DFT results

compound & space group & method & result \\
\hline
HfVPd6 & #123 & DFT (r2SCAN) & bulk resistivity times mean free path along the axis where the product is largest 27.8 ×10⁻¹⁶ Ω m²; spin polarisation of the current -6 % \\
ScMgIn2 & #123 & DFT (r2SCAN) & Drude plasma energy ħΩ_p 4.95 eV; Fermi velocity v_F (rms) 8.12 ×10⁵ m/s; interconnect figure of merit ρλ 16.9 ×10⁻¹⁶ Ω m²; minimum unscreened plasma frequency 4.93 eV; highest plasma frequency ω_p in any direction 5.00 eV; ρ_0λ along the best axis 16.6 ×10⁻¹⁶ Ω m² \\